Simulation summary

At the DFT (PBEsol) level, Au5Sn (space group R32) (+4.5% shear strain between [0001] and [1-100]) shows a N(E) within ~0.2 eV of E_F of 0.279 states/eV per atom and a stress in shear of 1.550 GPa.